Calculated properties

Task: estimate the HSE06 result for Mg on C's site next to S on C's site in C [Fd-3m] (charge +1, spin 1/2, about C3v symmetry, nucleus: C with 4 C at 1.47 to 1.57 Å, 1.47 Å from the atom with the most spin, mean of 6 alike).
Answer: isotropic ¹³C hyperfine coupling constant -8.48 MHz, dipolar ¹³C hyperfine coupling constant T (A∥ = a_iso + 2T) 0.56 MHz, spin density integrated over the atom's Voronoi cell -0.002 electrons, integrated s spin density inside the atomic PAW sphere -0.001 electrons and spin-up minus spin-down p occupation in the atom's PAW sphere -0.004 electrons

Q: What does PBEsol on HSE06 geometries give for Be on Si's site next to Sc on Si's site in 4H-SiC [P63mc] (4H polytype, charge 0, spin 1/2, on the quasi-cubic site of Si and the quasi-cubic site of Si, about C1 symmetry, nucleus: C with 1 C at 1.50 Å, 1 Be at 1.89 Å, 2 Si at 1.95 Å and 1 Sc at 2.40 Å, 1.5 Å from the atom with the most spin)?
A: The isotropic ¹³C hyperfine coupling constant is 17.1 MHz, the dipolar ¹³C hyperfine coupling constant T (A∥ = a_iso + 2T) is 18.8 MHz and the spin density integrated over the atom's Voronoi cell is 0.197 electrons.

Q: What does HSE06 give for C on N's site next to S on N's site in wurtzite AlN [P63mc] (charge +1, spin 1/2, about Cs symmetry, nucleus: C with 4 Al at 1.94 to 2.03 Å, part of the defect and with the most spin)?
A: The isotropic ¹³C hyperfine coupling constant is 29.8 MHz, the dipolar ¹³C hyperfine coupling constant T (A∥ = a_iso + 2T) is 57.2 MHz, the spin density integrated over the atom's Voronoi cell is 0.639 electrons, the integrated s spin density inside the atomic PAW sphere is 0.015 electrons and the spin-up minus spin-down p occupation in the atom's PAW sphere is 0.324 electrons.

Task: estimate the DD-PBE0 on HSE06 geometries result for C incorporated on the O sublattice paired with Ge incorporated on the Al sublattice (C(O)–Ge(Al)) in alpha-Al2O3 (charge 0, spin 1/2, about C1 symmetry, nucleus: C with 1 Ge at 1.83 Å and 3 Al at 1.91 to 2.03 Å, part of the defect and with the most spin).
Answer: isotropic ¹³C hyperfine coupling constant 46.7 MHz, dipolar ¹³C hyperfine coupling constant T (A∥ = a_iso + 2T) 67.2 MHz and spin density integrated over the atom's Voronoi cell 0.749 electrons